Calculations on a bismuth dopant on a zirconium site (site 2 of 4) in Zr5Te6 (space group P-3m1) (1 out of 15) with DFT-r2SCAN yield an a-axis lattice constant of 11.98 Å, a cell length c of 7.158 Å, an average bond length at the dopant site (6 nearest neighbors) of 3.071 Å and a ΔV/V (per-atom volumes) of 2.783 %.
Calculations on Se substituting for Cu in CuMoO4-III (space group P-1) (1 in 4) with DFT-PBEsol (remark: not the ground state) yield a density of states within about 0.4 eV of the Fermi energy of 0.260 states/eV per atom, a spin polarisation near the Fermi level of -43.65 %, a cell spin magnetic moment of 1 Bohr magnetons and a largest atomic spin magnetic moment of 0.373 Bohr magnetons.
Calculations on BaLa3 (space group R-3m) with PET-OMAD-S (machine-learned potential) yield a second-order elastic constant C44 of 2.95 GPa, an isotropic Poisson ratio (VRH) of 0.398, a longitudinal wave speed c_L in a polycrystal of 1.942 km s⁻¹, a transverse elastic wave velocity in the polycrystal of 0.799 km s⁻¹ and a θ_D^el of 79.98 K.
With rVV10, we obtain for TiSn3SAsSe6 (space group Cm) (distant pair) a density of states within about 0.4 eV of the Fermi energy of 0.361 states/eV per atom.